Relaxed structures from a DFT study of interstitial Zn at the Ga core of the perfect 60° dislocation in GaAs (F-43m)

They can include metastable forms and reference structures, such as a clean host or a free molecule. Learned potentials proposed many of the starting structures, and made any amorphous part.

The defect in the dipole's cell (As288Ga288Zn, charge +2), relaxed in r2SCAN:
577
Lattice="18.9511 -19.7375 -0.8986 22.6495 19.7375 0.508 0 0 16.0337" pbc="T T T"
As 24.819 -0.437 -0.231
As 23.017 -3.709 0.012
Ga 18.34 -2.877 -0.003
Ga 25.321 -2.874 0.014
Ga 23.186 -6.172 0.141
As 16.103 -3.75 0.086
As 20.654 -16.859 0.209
Ga 23.036 -16.023 0.207
As 23.196 -13.558 0.236
As 25.611 -10.276 0.23
Ga 20.939 -9.448 0.222
As 20.879 -6.989 0.162
As 27.959 -6.926 0.206
Ga 16.275 -6.186 0.222
As 30.333 -3.444 0.188
Ga 16.14 -16.034 0.266
As 16.29 -13.58 0.323
Ga 25.561 -12.767 0.252
Ga 18.596 -12.733 0.264
As 18.633 -10.28 0.265
Ga 27.957 -9.446 0.271
Ga 30.299 -6.004 0.272
Ga 14.08 -9.466 0.381
As 14.017 -7.05 0.39
Ga 11.645 -3.014 0.418
As 11.138 -0.642 0.385
As 11.794 -10.279 0.509
Ga 32.864 -2.757 0.49
Ga 9.473 -6.36 0.622
As 7.16 -7.04 0.729
As 9.471 -3.982 0.748
As 40.428 -0.437 0.663
As 33.501 -0.333 0.735
Ga 35.912 0.434 0.692
As 36.477 2.859 0.831
Ga 5.166 -2.851 0.878
Ga 1.202 0.444 1.048
Ga 32.134 3.958 1.002
Ga 34.455 7.06 0.951
As 5.708 -0.437 1.074
Ga 8.136 0.333 1.068
As 8.826 2.743 1.138
As 29.902 3.103 1.145
As 32.146 6.348 1.051
As 11.317 5.999 1.25
Ga 27.54 7.085 1.234
Ga 29.803 10.296 1.161
Ga 11.361 3.449 1.264
Ga 13.652 6.918 1.325
As 13.657 9.44 1.274
As 27.517 9.502 1.261
Ga 16 10.266 1.347
Ga 25.324 13.596 1.342
Ga 25.437 3.744 1.409
As 18.402 6.151 1.406
As 25.302 6.189 1.353
Ga 20.704 6.984 1.403
As 20.665 9.445 1.376
Ga 22.965 10.286 1.351
As 23.023 12.741 1.381
As 16.062 12.755 1.352
Ga 18.42 13.552 1.396
As 25.499 16.045 1.421
As 14.447 -0.542 1.546
As 16.253 2.834 1.46
As 23.207 2.859 1.504
Ga 18.553 3.686 1.49
As 18.618 16.018 1.457
Ga 20.992 16.863 1.466
As 21.361 -0.442 1.748
Ga 16.676 0.387 1.665
Ga 23.614 0.42 1.727
As 28.268 -0.368 1.765
As 19.522 -3.714 2.024
Ga 21.797 -2.881 1.985
As 26.603 -3.662 2.063
Ga 14.936 -2.924 2.072
Ga 28.946 -2.784 2.119
Ga 30.257 0.89 2.061
Ga 19.554 -16.02 2.222
Ga 22.053 -12.73 2.241
As 22.1 -10.266 2.228
Ga 24.431 -9.454 2.224
As 17.427 -7.006 2.226
As 24.392 -6.978 2.161
Ga 19.707 -6.166 2.158
Ga 26.719 -6.143 2.186
As 17.216 -16.885 2.255
As 19.72 -13.562 2.26
Ga 15.204 -12.712 2.332
As 29.12 -10.323 2.294
Ga 17.5 -9.448 2.273
As 31.475 -6.895 2.306
As 15.211 -10.285 2.369
Ga 12.875 -6.254 2.409
As 12.752 -3.846 2.401
Ga 10.648 -9.505 2.527
Ga 33.851 -6.135 2.452
As 34.011 -3.647 2.499
As 10.616 -7.113 2.599
Ga 36.447 -2.874 2.567
As 36.973 -0.44 2.681
Ga 39.359 0.418 2.677
Ga 6.066 -6.197 2.755
Ga 8.459 -3.089 2.794
Ga 32.557 0.701 2.779
Ga 35.485 3.78 2.849
As 6.156 -3.77 2.857
As 35.564 6.202 2.918
As 2.271 -0.413 3.046
As 33.198 3.057 2.954
Ga 30.921 7.161 2.985
As 9.05 -0.725 3.094
Ga 4.652 0.439 3.076
As 5.211 2.864 3.107
Ga 7.66 3.62 3.137
Ga 28.75 3.898 3.154
As 7.764 6.111 3.162
As 28.69 6.306 3.23
Ga 10.143 6.885 3.234
As 30.967 9.542 3.151
As 12.67 2.704 3.307
As 24.106 9.461 3.348
Ga 12.488 10.31 3.258
Ga 26.38 10.318 3.277
As 26.421 12.749 3.33
Ga 13.148 0.236 3.429
As 26.592 2.911 3.422
Ga 14.989 3.634 3.421
As 14.878 6.12 3.353
As 21.876 6.161 3.412
Ga 17.204 6.964 3.397
Ga 24.148 7.014 3.359
As 17.177 9.441 3.361
Ga 19.503 10.263 3.38
As 19.568 12.729 3.398
Ga 21.895 13.566 3.395
Ga 24.429 16.893 3.441
As 19.764 2.857 3.519
Ga 22.034 3.705 3.491
As 22.094 16.024 3.46
As 17.899 -0.445 3.717
Ga 20.158 0.412 3.711
Ga 27.03 0.493 3.71
As 24.816 -0.438 3.776
As 23.017 -3.709 4.02
Ga 18.34 -2.876 4.006
Ga 25.322 -2.875 4.022
Ga 23.187 -6.172 4.149
As 16.103 -3.748 4.095
As 20.655 -16.859 4.218
Ga 23.037 -16.023 4.215
As 23.197 -13.557 4.244
As 25.611 -10.276 4.239
Ga 20.942 -9.446 4.23
As 20.88 -6.988 4.171
As 27.958 -6.926 4.215
Ga 16.277 -6.184 4.229
As 30.333 -3.446 4.195
Ga 16.155 -16.042 4.276
As 16.293 -13.584 4.319
Ga 25.562 -12.767 4.26
Ga 18.607 -12.729 4.273
As 18.633 -10.277 4.273
Ga 27.957 -9.446 4.279
Ga 30.299 -6.008 4.28
Ga 14.087 -9.46 4.38
As 14.017 -7.046 4.397
Ga 11.646 -3.015 4.426
As 11.138 -0.642 4.393
As 11.793 -10.259 4.52
Ga 32.864 -2.775 4.497
Ga 9.473 -6.36 4.629
As 7.159 -7.037 4.735
As 40.43 -0.439 4.671
As 33.511 -0.344 4.732
Ga 35.923 0.418 4.7
As 9.47 -3.981 4.755
As 36.491 2.847 4.821
Ga 5.167 -2.851 4.886
Ga 34.485 7.091 4.905
Ga 32.127 3.92 4.951
As 32.105 6.384 5.014
As 5.709 -0.438 5.082
Ga 8.137 0.333 5.076
Ga 1.204 0.443 5.057
As 8.826 2.743 5.146
As 29.885 3.131 5.168
Ga 27.535 7.094 5.248
Ga 29.793 10.3 5.171
Ga 11.361 3.448 5.273
As 11.317 5.999 5.259
Ga 13.652 6.918 5.334
As 13.657 9.44 5.283
As 27.511 9.507 5.269
Ga 25.436 3.746 5.418
As 18.403 6.151 5.415
As 25.301 6.19 5.361
Ga 20.704 6.984 5.411
As 20.665 9.445 5.384
Ga 16 10.265 5.356
Ga 22.964 10.286 5.36
As 23.023 12.741 5.39
As 16.062 12.755 5.361
Ga 18.42 13.551 5.405
Ga 25.324 13.596 5.35
As 25.5 16.045 5.43
As 16.253 2.834 5.469
As 23.207 2.86 5.511
Ga 18.553 3.686 5.498
As 18.618 16.017 5.465
Ga 20.993 16.861 5.475
As 14.447 -0.542 5.555
Ga 16.676 0.387 5.673
Ga 23.616 0.421 5.738
As 21.363 -0.441 5.757
As 28.252 -0.373 5.772
As 19.523 -3.713 6.033
Ga 21.798 -2.88 5.994
Ga 30.219 0.911 6.039
As 26.605 -3.66 6.072
Ga 14.937 -2.924 6.081
Ga 28.95 -2.789 6.131
Ga 19.558 -16.019 6.231
Ga 22.055 -12.729 6.249
As 22.101 -10.265 6.237
Ga 24.432 -9.453 6.233
As 17.427 -7.002 6.236
As 24.393 -6.977 6.17
Ga 19.709 -6.165 6.167
Ga 26.72 -6.143 6.195
As 17.218 -16.888 6.268
As 19.721 -13.561 6.271
As 29.12 -10.323 6.302
Ga 17.51 -9.442 6.284
As 31.475 -6.895 6.315
Ga 15.317 -12.673 6.352
As 15.206 -10.261 6.383
Ga 12.878 -6.253 6.42
As 12.752 -3.845 6.41
Ga 10.645 -9.496 6.545
Ga 33.851 -6.137 6.461
As 34.011 -3.647 6.512
As 10.616 -7.106 6.608
Ga 36.448 -2.877 6.577
As 36.977 -0.443 6.695
Ga 39.363 0.415 6.686
Ga 6.066 -6.197 6.765
Ga 8.46 -3.09 6.803
Ga 32.492 0.595 6.773
As 6.157 -3.77 6.865
Ga 35.551 3.729 6.867
As 33.196 3.018 7.008
As 35.593 6.22 6.95
As 9.051 -0.725 7.102
As 2.272 -0.414 7.055
Ga 4.652 0.439 7.085
As 5.211 2.864 7.116
Ga 7.66 3.62 7.145
Zn 33.211 5.491 7.058
Ga 30.913 7.182 7.11
Ga 28.738 3.914 7.191
As 7.764 6.111 7.17
As 28.68 6.315 7.243
Ga 10.143 6.885 7.242
As 30.966 9.561 7.157
As 12.67 2.704 7.316
Ga 12.488 10.309 7.266
Ga 26.378 10.32 7.29
As 26.42 12.751 7.339
Ga 13.147 0.236 7.437
As 26.586 2.912 7.431
Ga 14.989 3.634 7.43
As 14.879 6.12 7.362
As 21.876 6.16 7.42
Ga 17.204 6.964 7.405
Ga 24.147 7.014 7.37
As 17.178 9.441 7.369
As 24.104 9.461 7.357
Ga 19.504 10.263 7.389
As 19.569 12.728 7.407
Ga 21.895 13.566 7.404
Ga 24.429 16.892 7.45
As 19.764 2.857 7.528
Ga 22.035 3.705 7.5
As 22.094 16.023 7.469
As 17.899 -0.445 7.726
Ga 20.158 0.412 7.72
Ga 27.035 0.495 7.734
As 24.819 -0.436 7.786
As 23.018 -3.708 8.029
Ga 18.341 -2.876 8.015
Ga 25.323 -2.874 8.032
As 16.104 -3.748 8.104
As 20.655 -16.859 8.228
Ga 23.037 -16.024 8.224
As 25.611 -10.276 8.248
Ga 20.942 -9.446 8.239
As 20.88 -6.988 8.18
As 27.959 -6.925 8.224
Ga 16.278 -6.183 8.242
Ga 23.188 -6.171 8.158
As 30.333 -3.444 8.208
Ga 16.155 -16.042 8.287
As 23.197 -13.557 8.253
Ga 25.562 -12.766 8.268
Ga 18.606 -12.73 8.284
As 18.633 -10.277 8.285
Ga 27.957 -9.446 8.288
Ga 30.299 -6.007 8.289
As 16.292 -13.585 8.36
Ga 14.09 -9.458 8.417
As 14.018 -7.043 8.409
Ga 11.645 -3.014 8.436
As 11.138 -0.642 8.403
As 11.791 -10.247 8.531
Ga 32.864 -2.764 8.508
Ga 9.472 -6.36 8.643
As 7.159 -7.036 8.746
As 40.43 -0.439 8.683
Ga 35.92 0.425 8.706
As 9.47 -3.981 8.765
As 33.5 -0.323 8.757
Ga 5.167 -2.851 8.895
As 36.491 2.85 8.878
As 5.71 -0.438 9.091
Ga 8.138 0.332 9.084
Ga 1.204 0.443 9.066
Ga 32.098 3.937 9.123
As 32.108 6.395 9.135
Ga 34.488 7.106 9.058
As 8.827 2.743 9.155
As 29.874 3.095 9.168
Ga 29.792 10.301 9.19
Ga 11.361 3.448 9.281
As 11.317 5.999 9.267
Ga 13.652 6.918 9.342
Ga 27.532 7.098 9.27
As 13.657 9.44 9.291
As 27.509 9.51 9.28
Ga 25.435 3.745 9.433
As 18.403 6.151 9.423
As 25.299 6.19 9.371
Ga 20.705 6.984 9.42
As 20.665 9.445 9.393
Ga 16 10.265 9.365
Ga 22.965 10.286 9.37
As 23.023 12.741 9.398
As 16.062 12.755 9.37
Ga 18.421 13.551 9.414
Ga 25.324 13.596 9.361
As 25.5 16.045 9.439
As 16.253 2.834 9.477
As 23.206 2.859 9.52
Ga 18.553 3.686 9.507
As 18.618 16.017 9.476
Ga 20.993 16.861 9.484
As 14.447 -0.542 9.564
Ga 16.676 0.387 9.682
Ga 23.616 0.42 9.748
As 21.363 -0.441 9.765
As 28.267 -0.367 9.788
As 19.523 -3.714 10.041
Ga 21.798 -2.881 10.003
As 26.604 -3.661 10.081
Ga 14.936 -2.924 10.091
Ga 28.947 -2.785 10.142
Ga 30.258 0.885 10.1
Ga 19.554 -16.02 10.241
As 22.1 -10.266 10.246
Ga 24.431 -9.453 10.242
As 17.427 -7.006 10.246
As 24.392 -6.977 10.178
Ga 19.707 -6.166 10.176
Ga 26.719 -6.143 10.204
As 17.215 -16.885 10.282
As 19.719 -13.562 10.282
Ga 22.052 -12.73 10.257
As 29.12 -10.322 10.311
Ga 17.5 -9.448 10.296
As 31.475 -6.893 10.324
Ga 15.205 -12.711 10.376
As 15.211 -10.284 10.399
Ga 12.876 -6.253 10.433
As 12.752 -3.845 10.419
Ga 33.85 -6.131 10.468
As 34.009 -3.64 10.522
Ga 10.645 -9.501 10.575
As 10.615 -7.109 10.619
Ga 36.447 -2.872 10.585
As 36.968 -0.438 10.705
Ga 39.356 0.419 10.694
Ga 6.066 -6.197 10.777
Ga 8.459 -3.089 10.812
Ga 32.562 0.715 10.811
As 6.156 -3.77 10.874
Ga 35.484 3.781 10.89
As 33.197 3.066 11.038
As 35.566 6.201 10.992
As 9.05 -0.725 11.112
As 2.272 -0.414 11.064
Ga 4.652 0.439 11.093
As 5.211 2.864 11.124
Ga 7.66 3.62 11.154
Ga 28.746 3.895 11.206
As 7.764 6.111 11.178
Ga 30.918 7.167 11.23
As 30.963 9.55 11.168
As 12.67 2.704 11.324
As 28.681 6.304 11.252
Ga 10.143 6.886 11.251
Ga 12.488 10.311 11.275
Ga 26.379 10.319 11.305
As 26.42 12.75 11.349
Ga 13.148 0.236 11.446
As 26.587 2.909 11.441
Ga 14.989 3.634 11.438
As 14.879 6.12 11.37
As 21.876 6.16 11.429
Ga 17.204 6.964 11.414
Ga 24.148 7.014 11.382
As 17.178 9.442 11.378
As 24.105 9.461 11.367
Ga 19.504 10.263 11.397
As 19.569 12.729 11.415
Ga 21.895 13.566 11.413
As 19.764 2.857 11.536
Ga 22.034 3.705 11.51
As 22.094 16.024 11.478
Ga 24.429 16.893 11.458
As 17.899 -0.446 11.734
Ga 20.158 0.411 11.728
Ga 27.036 0.491 11.742
As 24.819 -0.438 11.795
As 23.017 -3.709 12.038
Ga 18.34 -2.877 12.023
Ga 25.321 -2.875 12.041
As 16.103 -3.749 12.112
As 20.654 -16.859 12.237
Ga 23.036 -16.023 12.232
Ga 20.939 -9.448 12.248
As 20.879 -6.989 12.188
As 27.959 -6.925 12.232
Ga 16.276 -6.186 12.25
Ga 23.186 -6.172 12.167
As 30.333 -3.443 12.216
Ga 16.139 -16.034 12.297
As 23.196 -13.557 12.261
Ga 25.561 -12.767 12.276
Ga 18.596 -12.733 12.294
As 18.633 -10.28 12.293
As 25.611 -10.276 12.256
Ga 27.957 -9.446 12.296
Ga 30.299 -6.004 12.298
As 16.29 -13.58 12.358
Ga 14.08 -9.465 12.418
As 14.017 -7.049 12.417
Ga 11.645 -3.014 12.445
As 11.138 -0.641 12.412
As 11.793 -10.278 12.545
Ga 32.864 -2.755 12.52
Ga 9.473 -6.359 12.653
As 40.426 -0.437 12.69
Ga 35.911 0.435 12.722
As 7.159 -7.037 12.756
As 9.47 -3.981 12.774
As 33.499 -0.33 12.767
Ga 5.167 -2.851 12.904
As 36.476 2.86 12.871
Ga 34.454 7.061 13.003
As 5.71 -0.438 13.1
Ga 8.137 0.333 13.094
Ga 1.201 0.444 13.073
Ga 32.13 3.961 13.057
As 32.146 6.35 13.11
As 8.827 2.743 13.163
As 29.9 3.103 13.18
Ga 29.799 10.298 13.206
Ga 11.361 3.449 13.29
As 11.317 5.999 13.275
Ga 27.537 7.086 13.284
As 13.657 9.441 13.3
As 27.515 9.502 13.288
Ga 25.435 3.743 13.44
As 18.402 6.151 13.432
As 25.3 6.188 13.381
Ga 13.652 6.919 13.351
Ga 20.704 6.984 13.428
As 20.665 9.445 13.402
Ga 15.999 10.267 13.372
Ga 22.965 10.286 13.379
As 23.023 12.741 13.407
As 16.061 12.758 13.377
Ga 18.42 13.553 13.422
Ga 25.324 13.596 13.37
As 25.5 16.045 13.447
As 16.253 2.834 13.486
As 23.205 2.858 13.529
Ga 18.553 3.686 13.515
As 18.617 16.019 13.483
Ga 20.992 16.863 13.492
As 14.447 -0.542 13.572
Ga 16.676 0.387 13.69
As 21.362 -0.442 13.773
As 28.27 -0.366 13.795
Ga 23.615 0.419 13.755
As 19.522 -3.715 14.049
Ga 21.797 -2.881 14.011
As 26.603 -3.662 14.089
Ga 14.936 -2.924 14.098
Ga 28.945 -2.783 14.148
Ga 30.262 0.89 14.1
Ga 19.55 -16.019 14.248
Ga 24.431 -9.454 14.25
As 24.392 -6.978 14.187
Ga 19.706 -6.167 14.184
Ga 26.718 -6.143 14.212
As 17.212 -16.884 14.285
As 19.721 -13.562 14.288
Ga 22.052 -12.73 14.266
As 22.1 -10.266 14.254
As 29.12 -10.323 14.319
Ga 17.496 -9.45 14.301
As 17.426 -7.008 14.253
As 31.475 -6.894 14.332
Ga 15.195 -12.72 14.372
As 15.209 -10.289 14.401
Ga 12.874 -6.255 14.438
As 12.752 -3.846 14.427
Ga 33.85 -6.132 14.477
As 34.01 -3.644 14.528
Ga 10.638 -9.507 14.568
As 10.616 -7.114 14.626
Ga 36.446 -2.871 14.594
As 36.97 -0.438 14.712
Ga 39.355 0.42 14.703
Ga 6.067 -6.197 14.784
Ga 8.459 -3.089 14.82
Ga 32.565 0.719 14.814
As 6.156 -3.77 14.883
Ga 35.471 3.788 14.889
As 33.182 3.075 15.013
As 35.551 6.21 14.971
As 9.05 -0.725 15.12
As 2.27 -0.413 15.072
Ga 4.651 0.439 15.101
As 5.211 2.864 15.132
Ga 30.981 7.127 15.122
Ga 7.66 3.62 15.162
Ga 28.75 3.904 15.196
As 7.763 6.111 15.187
As 30.965 9.524 15.176
As 12.67 2.704 15.332
As 28.711 6.311 15.257
Ga 10.143 6.886 15.259
Ga 12.488 10.311 15.283
Ga 26.382 10.316 15.308
As 26.592 2.911 15.447
Ga 14.989 3.635 15.447
As 14.879 6.12 15.378
As 21.875 6.16 15.438
Ga 17.204 6.965 15.422
Ga 24.147 7.013 15.388
As 17.177 9.442 15.385
As 24.106 9.46 15.375
Ga 19.503 10.263 15.405
As 19.568 12.729 15.423
As 26.421 12.748 15.356
Ga 21.895 13.567 15.421
Ga 13.148 0.236 15.454
As 19.764 2.857 15.545
Ga 22.034 3.705 15.517
As 22.093 16.024 15.486
Ga 24.428 16.893 15.467
As 17.899 -0.446 15.742
Ga 20.157 0.411 15.736
Ga 27.036 0.493 15.744
